With r2SCAN, we obtain for a Ga atom (bonded to 4 O; 3.96 Å from the defect) at interstitial H (charge +1; as a hydroxyl; nearest metals Zn at 2.5 Å, Zn at 2.5 Å, Zn at 2.6 Å, Zn at 2.8 Å and Zn at 2.9 Å) in amorphous oxide of Ga and Zn in the atomic ratio 1:5 (remark: not checked against measurements; a learned potential made the glass; includes a lasting rearrangement of the glass; without the cell's charged background, about 0.2 eV higher per unit of positive charge; with the core hole its sign may differ) an initial-state Ga 1s core-level binding energy shift relative to the Ga average in the defect-free film of -0.14 eV and an initial-state gallium 1s core-electron binding energy minus that of the same atom without the defect of -0.05 eV.
With r2SCAN, we obtain for a Ga atom (bonded to 4 O; 2.55 Å from the defect) at interstitial H (charge -1; as a hydroxyl; nearest metals Zn at 2.5 Å, Ga at 2.5 Å, Ga at 2.6 Å, Ga at 2.6 Å and Ga at 2.8 Å) in amorphous oxide of Ga and Zn in the atomic ratio 5:1 (remark: not checked against measurements; a learned potential made the glass; metals trap two of the electrons; without the cell's charged background, about 0.2 eV higher per unit of positive charge; with the core hole its sign may differ) an initial-state Ga 1s core-level binding energy shift relative to the Ga average in the defect-free film of -0.04 eV and an initial-state gallium 1s core-electron binding energy minus that of the same atom without the defect of -0.12 eV.
With r2SCAN, we obtain for a Ga atom (bonded to 4 O; 2.89 Å from the defect) at an O vacancy holding two H (charge 0; as two H on metals; the missing O was bonded to 1 In, 1 Ga and 1 Zn; nearest metals Ga at 1.7 Å, Zn at 2.1 Å, In at 2.3 Å, Ga at 3.3 Å and Ga at 3.7 Å) in amorphous InGaZnO_x (In/Ga/Zn molar ratio 1/4/1) (remark: not checked against measurements; a learned potential made the glass; with the core hole its sign may differ) an initial-state Ga 1s core-level binding energy shift relative to the Ga average in the defect-free film of -0.08 eV and an initial-state gallium 1s core-electron binding energy minus that of the same atom without the defect of 0.18 eV.
Calculations on a Ga atom (bonded to 4 O; 3.74 Å from the defect) at an O vacancy with one H 2.6 Å away (charge -1; as H on metal; the missing O was bonded to 3 Ga; the metals nearest to the vacant site are Ga at 1.4 Å, Ga at 1.6 Å, Ga at 2.2 Å, Ga at 3.4 Å and Zn at 3.4 Å) in amorphous oxide of Ga and Zn in the atomic ratio 2:1 with r2SCAN (remark: not checked against measurements; a learned potential made the glass; metals trap two of the electrons; without the cell's charged background, about 0.2 eV higher per unit of positive charge; with the core hole its sign may differ) yield an initial-state Ga 1s core-level binding energy shift relative to the Ga average in the defect-free film of -0.43 eV and an initial-state gallium 1s core-electron binding energy minus that of the same atom without the defect of 0.07 eV.
Calculations on a Ga atom (with a share of the trapped electrons; neighbours O at 1.84, 1.88 and 2.14 Å; nearest metal Ga at 2.56 Å; 1.49 Å from the defect) at an O vacancy holding one H (charge -1; as H on metal; the missing O was bonded to 3 Ga; nearest metals Ga at 1.5 Å, Ga at 1.9 Å, Ga at 2.0 Å, Zn at 2.5 Å and Zn at 3.4 Å) in amorphous oxide of Ga and Zn in the atomic ratio 1:2 with r2SCAN (remark: not checked against measurements; a learned potential made the glass; it may ionize in a larger cell; metals trap two of the electrons, and in HSE06 such forms are almost never as stable as charge +1; without the cell's charged background, about 0.2 eV higher per unit of positive charge; with the core hole its sign may differ) yield an initial-state Ga 1s core-level binding energy shift relative to the Ga average in the defect-free film of -0.48 eV and an initial-state gallium 1s core-electron binding energy minus that of the same atom without the defect of -0.23 eV.
With r2SCAN, we obtain for a Ga atom (bonded to 4 O; 3.44 Å from the defect) at an O vacancy holding one H (charge -1; as H on metal; the missing O was bonded to 1 In and 2 Ga; nearest metals Ga at 1.7 Å, Ga at 2.1 Å, Ga at 2.5 Å, In at 3.2 Å and In at 3.4 Å) in amorphous InGaZnO_x (In/Ga/Zn molar ratio 1/2/1) (remark: not checked against measurements; a learned potential made the glass; metals trap two of the electrons, and in HSE06 such forms are almost never as stable as charge +1; includes a lasting rearrangement of the glass; without the cell's charged background, about 0.2 eV higher per unit of positive charge; with the core hole its sign may differ) an initial-state Ga 1s core-level binding energy shift relative to the Ga average in the defect-free film of 0.18 eV and an initial-state gallium 1s core-electron binding energy minus that of the same atom without the defect of -0.07 eV.
With r2SCAN, we obtain for a Ga atom (bonded to 4 O; 3.49 Å from the defect) at interstitial H (charge -1; as a hydroxyl; nearest metals Ga at 2.5 Å, Ga at 2.6 Å, In at 2.9 Å, In at 3.1 Å and Ga at 3.3 Å) in amorphous oxide of In and Ga in the atomic ratio 1:2 (remark: not checked against measurements; a learned potential made the glass; it may ionize in a larger cell; metals trap two of the electrons, and in HSE06 such forms are almost never as stable as charge +1; without the cell's charged background, about 0.2 eV higher per unit of positive charge; with the core hole its sign may differ) an initial-state Ga 1s core-level binding energy shift relative to the Ga average in the defect-free film of 0.03 eV and an initial-state gallium 1s core-electron binding energy minus that of the same atom without the defect of 0.04 eV.